| crystal | space group | case | method | result |
|---|---|---|---|---|
| manganese gallium sulfide (MnGa₂S₄) | - | Fe replacing Mn (Fe_Mn) in a sheet, 1/4 substitution | GGA-PBE | DOS near E_F (about ±0.4 eV) 0.386 states/eV per atom; spin polarization around the Fermi energy -9.56 %; net μ_spin per cell 16.35 μ_B; maximum site-projected spin moment 3.781 μ_B |
| LaPd₂Sb₂ (lanthanum palladium antimonide) | P4/nmm | (100) surface, t_film = 4.6 Å | r²SCAN | vacuum work function 4.33 eV |
| ordered Ga₀.₅Sc₀.₅N | R3m | (112̄0) surface, t_film = 9.9 Å | HSE | theoretical VBM–CBM gap 2.73 eV |
| tungsten sulfide selenide (WSeS) | C2/m | neutral antisite S on the Se sublattice (S_Se) (site 1 of 2), pure-element reservoirs, 24-atom supercell | PET-OMat-S+D3(BJ) (machine-learned potential) | formation energy -0.56 eV |